## Nb4Mn6ZnAl (space group P-3m1)
r²SCAN results
formation energy per atom: -0.13 eV/atom

## MgTa2O4 (space group Pnnm)
HSE results
theoretical min. direct gap: 2.55 eV

## Hg5Ga2S8 (space group I-4m2)
r2SCAN+rVV10 results
mass density: 6.50 g/cm³
energy relative to competing phases: 40 meV per atom
cohesion energy: 2.68 eV/atom

## Co4Rh7Zn2Ga6Ge (space group P4/mmm)
r²SCAN results
atomic volume: 13.1 Å³ per atom

## MnVO3 (space group Cc)
r2SCAN+U results
magnetic moment per atom: 0.00 μB/atom

## Zn2ZrGeN4 (space group Cm)
r²SCAN results
atomic volume: 11.9 Å³ per atom

## MgFeHfVO6 (space group R3)
r2SCAN+U results
B0: 194 GPa

## Fe2Ni2Ir (space group I4/mmm)
r²SCAN results
magnetic moment per atom: 1.68 μB/atom